First-principles data

Calculations on Ga as a dilute alloying solute in monoclinic Hf₅ScN₅ (C2/m, No. 12) with r²SCAN yield a heat of solution of Ga on Hf's site of 2.81 eV, a heat of solution of Ga on Hf's site at saturation of 3.88 eV and a change of volume by one atom of Ga on Hf's site of 0.8 Å³.